Simulation summary

MACE-MPA-0 (machine-learned potential) run on Mg4BiSbAs2O12 (Amm2) finished: highest Γ-point phonon frequency of the simulation cell = 901.4 cm⁻¹
r2SCAN run on Li5Zn4 (P-3m1) finished: average volume per atom = 14.6 A^3/atom
r2SCAN run on CsScTe2 (C2/c) (remark: doubtful) finished: directionally averaged hole effective mass (harmonic mean) = 1.195 m0
SevenNet-l3i5+D3(BJ) (machine-learned potential) run on Ba2CaB2Se4S2 (P-1) finished: ΔE_f = -1.31 eV per atom